Simulation summary

Nb$_{4}$N$_{3}$ [R-3m, No. 166] / PBEsol+DMFT / maximum dynamically screened moment of a d shell in the paramagnetic state: 0.069 μ_B / maximum short-time (τ = 0) d-shell moment: 1.676 μ_B / ratio of the quasiparticle effective mass to the band mass: 1.103
LiHg$_{2}$InSe$_{2}$S$_{2}$ [P-4, No. 81], (001) in-plane biaxial strain of +1% / HSE06 hybrid DFT / calculated E$_{g}$^dir: 1.535 eV
ordered Sr$_{2}$AlGeAs$_{0.5}$P$_{0.5}$ [Pm, No. 6] / r2SCAN meta-GGA (remark: doubtful) / k at 589 nm: 1.205
NiGaGe2O6 [R3] / PBEsol+DMFT / maximum dynamically screened moment of a d shell in the paramagnetic state: 1.909 μ_B / maximum short-time (τ = 0) d-shell moment: 1.938 μ_B
C$_{4}$H$_{5}$N$_{3}$Te [P-1, No. 2] / HSE06+D3(BJ) (remark: without LO-TO splitting) / ω$_{max}$(Γ): 3413 1/cm
AlB$_{2}$ (aluminum diboride) [P6/mmm, No. 191], [11-20]–[1-100] shear strain: +2.4% / TPSS / average DOS within approximately ±0.2 eV of the Fermi level: 0.123 states/eV per atom
TaTiN [P4/nmm, No. 129] / DFT-LDA / average DOS within approximately ±0.2 eV of the Fermi level: 0.938 states/eV per atom
Fe7Au9 [I4/mmm], on the lattice of Fe7Pd9 / r2SCAN meta-GGA / total magnetic moment per atom: 0.23 μB/atom